Formula; System; Functional; Remark; Result
clean C54-TiSi₂(001) slab; Ti atom (bonded to 4 O, and to 2 Si of the surface) of intact adsorbed Ti(OiPr)4, coverage = 0.64/nm2; r²SCAN ΔSCF on r²SCAN+rVV10 geometries; "its lab check passed, but had no case like this; the thin slab distorts; the surface is metastable, as it has a lower form; less sure for a transition metal in a compound"; "core-level Ti 2p3/2 binding-energy shift (relative to the substrate's own line) 1.93 eV; initial-state part of the Ti 2p3/2 shift (relative to the substrate's own line) 2.18 eV; final-state (screening) part of the Ti 2p3/2 shift (relative to the substrate's own line) -0.25 eV"
hydroxylated anatase TiO₂(001) surface (4.7 terminal OH/nm²); "surface Ti atom (bonded to 5 O, and to N of the adsorbate; 1.6 Å below the adsorbate-free surface's top heavy atom) beside intact adsorbed HNMe2, coverage = 0.78/nm2"; r²SCAN ΔSCF on r²SCAN+rVV10 geometries; "the real surface's full reconstruction is left out; at best metastable, as a reacted form is lower; less sure for a transition metal in a compound"; "core-level Ti 2p3/2 binding-energy shift (relative to the substrate's own line) -0.16 eV; initial-state part of the Ti 2p3/2 shift (relative to the substrate's own line) -0.28 eV; final-state (screening) part of the Ti 2p3/2 shift (relative to the substrate's own line) 0.12 eV"
clean TiN(100) surface; "surface Ti atom (bonded to 5 N, and to C of the adsorbate; 0.1 Å above the adsorbate-free surface's top heavy atom) beside the adsorbed product of the step GaEt3 → GaEt2* + Et*, coverage = 0.86/nm2"; PBEsol ΔSCF on r²SCAN+rVV10 geometries; "its lab check passed, but had no case like this; the product may have lower forms"; core-level Ti 2p3/2 binding-energy shift (relative to the substrate's own line) 0.22 eV
clean (010) face of orthorhombic NiSi (Pnma, shortest axis b); Ti atom (bonded to 4 I, and to 3 Si and 4 Ni of the surface) of intact adsorbed TiI4, coverage = 0.89/nm2; r²SCAN ΔSCF on r²SCAN+rVV10 geometries; "not checked against measurements; the thin slab distorts; the surface is metastable, as it has a lower form; partly dissociated, with a bond stretched by over 18%; at best metastable, as a reacted form is lower; less sure for a transition metal in a compound"; "core-level Ti 2p3/2 binding-energy shift (relative to Ti bonded to 4 I in gaseous titanium tetraiodide, after adding the adsorbate-free surface's work function) -3.92 eV; initial-state part of the Ti 2p3/2 shift (relative to Ti bonded to 4 I in gaseous titanium tetraiodide, after adding the adsorbate-free surface's work function) -1.14 eV; final-state (screening) part of the Ti 2p3/2 shift (relative to Ti bonded to 4 I in gaseous titanium tetraiodide, after adding the adsorbate-free surface's work function) -2.78 eV"